We ran r²SCAN-L on GaMo (Pm-3m) and found that its calculated band gap is 0.0 eV.
When Sc6SeTe8 (P3m1) is calculated with revPBE0, the calculated band gap is 1.8 eV.
We ran PBEsol0 on ZnCaSrP2 (Cmc2_1) (-3% biaxial strain in the (001) plane) and found that its calculated band gap is 2.2 eV.
When PdZrGe (P-6m2) is calculated with HSE06 hybrid DFT, the calculated band gap is 0.0 eV.
We ran HSE06+D3 on C6H7IO3 (P1) and found that its calculated band gap is 5.3 eV.
We ran HSE06 hybrid DFT on C54 TiGe2 (+2% uniaxial strain along [100]) and found that its calculated band gap is 0.0 eV. Experimentally, unstrained TiGe2 (Fddd) has a band gap of 0 eV (metallic, no gap).
When GaAl2Pd3Zr3 (Ama2) is calculated with SCAN, the calculated band gap is 0.0 eV.
We ran ωB97X on NaBiSn2O6 (C2/m) and found that its calculated band gap is 7.8 eV.
We ran HISS on C4H10N2O4 (Pccn) (-2% biaxial strain in the (010) plane) and found that its calculated band gap is 8.0 eV.
When Zn2MgCd3Se5Te (Cm) (+0.75% shear strain between [100] and [010]) is calculated with r2SCAN meta-GGA, the calculated band gap is 1.4 eV.
We ran HSE06 hybrid DFT on CsRbAgAs (P21/m) (on the lattice of CsRbAgSb) and found that its calculated band gap is 1.2 eV.
When B2 PdY is calculated with sX-LDA, the calculated band gap is 0.0 eV.
We ran TPSS on Pt6AgAu (P4/mmm) (-3% biaxial strain in the (001) plane) and found that its calculated band gap is 0.0 eV.
When PtLi2H6 (Fm-3m) (-1% uniaxial strain along [110]) is calculated with HSE06 hybrid DFT, the calculated band gap is 3.8 eV.
When Al6Si5 (R-3c) (+1% uniaxial strain along [0001]) is calculated with QSGW, the calculated band gap is 1.0 eV.
We ran HLE16 on Zn2Cd2S3Te (R3m) and found that its calculated band gap is 0.9 eV.
We ran DFT (PBEsol) on BiSc5Se4 (Immm) (+0.5% biaxial strain in the (001) plane) and found that its calculated band gap is 0.0 eV.
We ran r²SCAN+D3(BJ) on C10H10Br6IN2P (C2/m) (at 1 GPa) and found that its calculated band gap is 0.7 eV.
We ran HSE06 hybrid DFT on GaAlAs2 (C2/m) and found that its calculated band gap is 0.8 eV.
When Al2Zr (P6_222) is calculated with HSE06 hybrid DFT, the calculated band gap is 0.0 eV. Experimentally, Al2Zr (P63/mmc) has a band gap of 0 eV (a metal, no gap).
When SnGeSi4 (P-3m1) is calculated with MS1 (remark: doubtful: so small a gap may close between the k-points), the calculated band gap is 0.1 eV.
When ZnAg2SiSe2Te2 (C2) (on the lattice of Ag2CdSiSe2Te2) is calculated with HSE06 hybrid DFT, the calculated band gap is 1.0 eV.
When AlHgCsP2 (C2/m) is calculated with HSEsol, the calculated band gap is 1.2 eV.
When Ti2W3Si2C7 (R3m) (at 6 GPa) is calculated with DFT (PBEsol), the calculated band gap is 0.0 eV.
We ran MS1 on BaSrSb2O6 (Cm) and found that its calculated band gap is 0.8 eV.
We ran HISS on C4H6Cl10Ge4 (P-1) (+1% uniaxial strain along [010], other dimensions held) and found that its calculated band gap is 6.0 eV.
When hexagonal close-packed Ar is calculated with r²SCAN+D3(BJ), the calculated band gap is 9.6 eV. When Ar (solid) is measured, the band gap is 14.2 eV (direct).
We ran HSE06 hybrid DFT on In2SbAl2P5 (I-4m2) (on the lattice of In2GaAl2P5) and found that its calculated band gap is 0.0 eV.
When ZrTeS2 (Pm) (+1% biaxial strain in the (001) plane) is calculated with DFT-LDA, the calculated band gap is 0.0 eV.
We ran r2SCAN meta-GGA on Zn3Cd2Se3Te2 (R3m) (at 0.5 GPa) and found that its calculated band gap is 0.4 eV.
We ran r2SCAN meta-GGA on Al2NiPt (Pm-3m) and found that its calculated band gap is 0.0 eV.
When Ga2TeS (R3m) (-3% uniaxial strain along [1-100], other dimensions held) is calculated with sX-LDA, the calculated band gap is 0.9 eV.